Computed values

When Zn on Sn's site in rutile SnO2 [P42/mnm] (net spin 1 μB at charge -1 and 0 μB at charge -2) is calculated with HISS (remark: this method missed its lab check), the (-1/-2) thermodynamic transition level above the valence band edge is 1.93 eV and the (-1/-2) thermodynamic transition level below the conduction band edge is 2.12 eV.